Formula; Symmetry; Theory; Formation energy from the elements [eV/atom]
Sc10SbAs7Se2; Pm, no. 6; r2SCAN; -1.64